At the DFT-r2SCAN level, Ga9Ni4Mg11 (Cmmm, no. 65) shows a mean Bader basin volume (Mg) of 6.5 Å³, a mean Bader basin volume (Ni) of 22.8 Å³ and a mean Bader basin volume (Ga) of 27.4 Å³.
At the DFT-r2SCAN level, Ba9Nb2N12 (P-1, no. 2) shows a mean Bader basin volume (Ba) of 26.5 Å³, a mean Bader basin volume (Nb) of 12.5 Å³ and a mean Bader basin volume (N) of 18.4 Å³.
According to r²SCAN+rVV10, ZnY2Te4 (Pnma, no. 62) has a mean Bader basin volume (Y) of 16.4 Å³, a mean Bader basin volume (Zn) of 16.8 Å³ and a mean Bader basin volume (Te) of 46.0 Å³.
According to DFT-r2SCAN, In4Mg2La3 (C2/m, no. 12) has a mean Bader basin volume (La) of 26.7 Å³, a mean Bader basin volume (Mg) of 10.3 Å³ and a mean Bader basin volume (In) of 39.6 Å³.